crystal, system, method, remark, onset energy of the oxygen K-edge NEXAFS spectrum at the 0.25 Mb level [eV], "O K-edge XAS intensity-weighted average energy (IWAE, 528–548 eV) [eV]", O K-edge XAS peak position (1st of 2 peaks) [eV], O K-edge XAS peak position (peak 2 of 2) [eV]
low-density a-InGaZnO₄ model with ρ = 5.53 g·cm⁻³, "O atom (neighbours In at 2.06 Å (which has 5 O), In at 2.07 Å (5 O), In at 2.23 Å (6 O)), no defects, quench #7, broadening = 1 eV, energy calibrated to expt. ZnO peak", r2SCAN with a full core hole, such values missed their lab check; a learned potential made the glass, 531.38, 538.12, 533.1, 536.9